compound; symmetry; theory; magnetic moment [Bohr magnetons per atom]
MgGeO3; Ibca, no. 73; DFT-r2SCAN; 0.00
KAu4; I4/mmm; DFT-r2SCAN; 0.00
AgInGeSe4; I-4, no. 82; r2SCAN+rVV10; 0.00
strontium indium arsenide Sr3InAs3; Pnma, no. 62; DFT-r2SCAN; 0.00